Computed values

We ran PET-MAD-S 1.6 (machine-learned potential) on the (110) facet of MnP-type zirconium monotelluride (10.0 Å film) and found that its surface energy is 1.13 J/m2.
When the (110) facet of Fe5Sb4 (I4/m, No. 87) (19.6 Å film) is calculated with PBEsol, the surface energy is 0.67 J/m2.
When the (100) surface of Ba8La (I4/mmm) (19.0 Å film) is calculated with HSE06 (remark: doubtful: it includes the strain energy of another functional's geometry), the surface energy is 0.37 J/m2.
When the (110) surface of La3Ni3Ge2 (Cmcm) (7.8 Å film) is calculated with r2SCAN+rVV10, the surface energy is 1.28 J/m2.
We ran BEEF-vdW on the (100) facet of ordered Ga0.4Al0.6Sb (I-4m2, No. 119) (8.7 Å film) (remark: doubtful: it includes the strain energy of another functional's geometry) and found that its surface energy is 0.55 J/m2.
When the (001) facet of La2GaTe (Cmcm, No. 63) (13.1 Å film) is calculated with r2SCAN, the surface energy is 0.86 J/m2.
When the (11-20) facet of scandium polonide (P6_3/mmc, No. 194) (6.0 Å film) is calculated with PBEsol, the surface energy is 0.51 J/m2.
When the (11-20) facet of SrMgPd4Sn2 (R-3m, No. 166) (4.5 Å film) is calculated with r2SCAN+D3(BJ)-ATM, the surface energy is 1.10 J/m2.
We ran PBEsol on the (11-20) facet of η-Ti3N2 (4.5 Å film) and found that its surface energy is 2.83 J/m2.
When the (311) surface of USi3 (Pm-3m) (12.0 Å film) is calculated with PBEsol, the surface energy is 2.11 J/m2.
We ran PET-MAD-S 1.6 (machine-learned potential) on the (001) facet of BiF2Cl (Cmcm, No. 63) (10.8 Å film) and found that its surface energy is 0.35 J/m2.
When the (110) facet of Ti4Ru5Ge (P4/mmm, No. 123) (8.6 Å film) is calculated with r2SCAN, the surface energy is 2.39 J/m2.
We ran r2SCAN on the (100) surface of ZrTi3Ge2 (I4mm) (3.7 Å film) and found that its surface energy is 2.06 J/m2.
When the (010) facet of ordered InP0.5Sb0.5 (Cm, No. 8) (4.4 Å film) is calculated with PET-OMat-S (machine-learned potential), the surface energy is 0.34 J/m2.
When the (11-20) surface of Au3Cu (R-3m) (5.7 Å film) is calculated with LDA (remark: doubtful: it includes the strain energy of another functional's geometry), the surface energy is 1.86 J/m2.
We ran PBEsol on the (010) facet of TiTaW2 (Imm2, No. 44) (9.0 Å film) and found that its surface energy is 2.86 J/m2.